DFT results

HSE gives HgZn2Cl6 (P1) a theoretical minimum direct energy gap of 4.18 eV.

HSE gives CdZn(OH)4 (Pm) a theoretical minimum direct energy gap of 3.85 eV.

HSE gives Cs2TiS3 (Cmcm) a theoretical minimum direct energy gap of 2.23 eV.

HSE predicts that Li4CuAlSe4 (I-42m) has a theoretical minimum direct energy gap of 3.12 eV, a crystal density of 3.72 g/cm3 and an E_compound − E_competing phases of 85 meV/atom.